Computed values

Calculations on Rh(CH<sub>2</sub>CHCH<sub>2</sub>) on the Al/Rh-terminated (110) surface of RhAl at an initial Cl coverage of 3.0 atoms nm⁻² (in-plane cell area 1.01 nm²) with rev-vdW-DF2 (remark: the layer rearranges into a higher form than its reference, and a lower one may exist) yield a shortest bond from adsorbate Rh to surface Al of 2.43 Å, a shortest bond from adsorbate Rh to surface Rh of 2.79 Å, a longest Rh-C bond length within the adsorbate of 2.27 Å, a longest C-H bond length within the adsorbate of 1.10 Å and a longest C-C bond length within the adsorbate of 1.42 Å.